First-principles data

Crystal, Symmetry, System, Theory, Remark, Result
Ti3TaAl2C2, P3m1, -, PET-OMat-S (machine-learned potential), -, lowest q = 0 optical phonon frequency ν_opt (minus sign if imaginary) 80.49 1/cm
TaSnS₃Te, P3m1, -, SCAN+rVV10, -, calculated VBM–CBM gap 0.00 eV
KRb₂InCl₆, R3̄, -, r²SCAN, -, electron effective mass 0.69 m_e
α′-CoFe, -, "under biaxial strain of -3% in the (111) plane, other dimensions fixed", GGA-PBEsol, without LO-TO splitting, highest Γ-point phonon frequency 285 1/cm
Li₂TlAlSe₄, I4̄, "under biaxial strain of -3% in the (001) plane, other dimensions fixed", GGA-PBEsol, -, static dielectric constant κ 10.5
MgAuGa, F4̄3m, -, SevenNet-l3i5 (machine-learned potential), without LO-TO splitting, highest Γ-point phonon frequency 195 1/cm
MgHgTh₂N₄, Pmm2, -, GGA-PBEsol, -, volume 15.9 A^3/atom
LaPdGe₂Si, I4mm, -, r²SCAN, -, "average DOS within approximately ±0.2 eV of the Fermi level 0.244 states/eV per atom; ħω_p (directional average) 4.910 eV; ħω_p,ab 5.639 eV; Drude plasma frequency for light polarized along c 2.957 eV; orientationally averaged ρλ figure of merit 18.75 10⁻¹⁶ Ω m²; basal-plane ρλ 14.62 10⁻¹⁶ Ω m²"
NiAuAl₂, P3m1, -, HSE06, -, lowest q = 0 optical phonon frequency ν_opt (minus sign if imaginary) 71.37 1/cm
Al₄Te₄BrClI₂, P1, -, rVV10, -, mass density 3.892 g/cc; ⟨d_NN⟩ 2.477 angstrom; length of lattice vector a 7.665 angstrom; unit-cell edge length b 7.667 angstrom; lattice constant c 8.183 angstrom; mean Cl NN distance 2.136 angstrom
Ga₄AlAs₃Sb₂, R3m, -, HSE06, -, calculated VBM–CBM gap 0.34 eV
AgCd₂GaSe₂S₂, Fmm2, -, vdW-DF3-opt2, -, volume 24.9 A^3/atom
Rh₅Pd, P4/mmm, -, r²SCAN, -, mass density 12.35 g/cc; ⟨d_NN⟩ 2.670 angstrom; length of lattice vector a 2.697 angstrom; lattice constant c 11.48 angstrom; mean Pd-site bond distance (CN = 12) 2.734 angstrom
CaInAlTe₄, P4/nbm, -, TM, doubtful: it includes the strain energy of another functional's geometry, heat of formation -0.74 eV per atom
GaN (gallium nitride), P4₂/mnm, -, GGA-PBEsol, -, energy relative to wurtzite 56.98 meV atom⁻¹
AgGaSTe, Cc, -, MACE-MPA-0+D3(BJ) (machine-learned potential), -, volume 25.4 A^3/atom